{"compound": "shorted metal-ferroelectric-metal structure of Pca2_1 Hf0.5Zr0.5O2(001) with Mo(110) as top and bottom electrodes", "system": "8 cation planes thick, ordered alloy, bcc Mo strained to fit the film, abrupt single-domain model, polarization counted from cubic fluorite, with 1/2 O removed and 1/2 N added for each outermost cation at its top interface, polarized toward the top interface, at the interface that the polarization points away from", "method": "r2SCAN+rVV10", "remark": "not checked against measurements", "2D density of O(film)···Mo(electrode) close contacts [per nm²]": 18.9, "minimum distance between O in the film and Mo in the electrode [Å]": 2.07, "⟨d⟩ of O(film)–Mo(electrode) contacts [Å]": 2.19, "2D density of Hf(film)···Mo(electrode) close contacts [per nm²]": 12.6, "minimum distance between Hf in the film and Mo in the electrode [Å]": 2.94, "⟨d⟩ of Hf(film)–Mo(electrode) contacts [Å]": 3.41}
{"compound": "ferroelectric Pca2_1 HfO2(111) film sandwiched between Mo-terminated MoN(0001) electrodes under short-circuit conditions", "system": "6 cation planes thick, NiAs-type MoN strained to fit the film, abrupt single-domain model, polarization counted from cubic fluorite, at the interface that the polarization points toward", "method": "r2SCAN+rVV10", "remark": "not checked against measurements; the electrode is strained by up to 5.9%", "2D density of O(film)···Mo(electrode) close contacts [per nm²]": 15.6, "minimum distance between O in the film and Mo in the electrode [Å]": 2.16, "⟨d⟩ of O(film)–Mo(electrode) contacts [Å]": 2.28, "2D density of Hf(film)···Mo(electrode) close contacts [per nm²]": 35.7, "minimum distance between Hf in the film and Mo in the electrode [Å]": 2.83, "⟨d⟩ of Hf(film)–Mo(electrode) contacts [Å]": 3.39}
{"compound": "short-circuited metal-ferroelectric-metal capacitor of P4mm KNbO3(001) with MoO2-terminated SrMoO3(001) as the metal", "system": "17 cation planes thick, ending in KO, cubic perovskite SrMoO3 strained to fit the film, abrupt single-domain model, at the interface that the polarization points away from", "method": "r2SCAN+rVV10", "remark": "not checked against measurements", "2D density of O(film)···Mo(electrode) close contacts [per nm²]": 6.3, "minimum distance between O in the film and Mo in the electrode [Å]": 1.88, "⟨d⟩ of O(film)–Mo(electrode) contacts [Å]": 1.88, "2D density of K(film)···O(electrode) close contacts [per nm²]": 25.4, "minimum distance between K in the film and O in the electrode [Å]": 2.89, "⟨d⟩ of K(film)–O(electrode) contacts [Å]": 2.89}
{"compound": "shorted metal-ferroelectric-metal structure of Pca2_1 ZrO2(001) with Mo(110) as top and bottom electrodes", "system": "4 cation planes thick, bcc Mo strained to fit the film, abrupt single-domain model, polarization counted from cubic fluorite, polarity named as it started, at the interface that the polarization points away from", "method": "r2SCAN+rVV10", "remark": "not checked against measurements; the film didn't stay uniform, so its phase and any polarization are only the starting ones; the film reconstructed here", "2D density of O(film)···Mo(electrode) close contacts [per nm²]": 18.8, "minimum distance between O in the film and Mo in the electrode [Å]": 2.08, "⟨d⟩ of O(film)–Mo(electrode) contacts [Å]": 2.18, "2D density of Zr(film)···Mo(electrode) close contacts [per nm²]": 27.5, "minimum distance between Zr in the film and Mo in the electrode [Å]": 2.91, "⟨d⟩ of Zr(film)–Mo(electrode) contacts [Å]": 3.43}